First-principles data

Q: What does PBEsol give for the band of the bend of OH bonded to Si (mixed with the Si-O stretch of OH bonded to Si; motion of the slab's own bonds; the higher in wavenumber of 2 such; 3 modes per cell) at the reacting site before the step O-SiMe3* + Si2Cl6 → O-Si(SiCl3)Cl2* + SiMe3Cl (earlier: SiMe3(NMe2) binds at O-H and loses NMe2 as HNMe2; SiCl3 = trichlorosilyl) on alpha-cristobalite SiO2 (101) surface carrying 4.9 × 10¹⁴ single silanols/cm² (slab model with a cell area of 1.6 nm²) (remark: such values missed their lab check in r2SCAN+rVV10)?
A: The intensity-weighted mean harmonic frequency is 989 1/cm.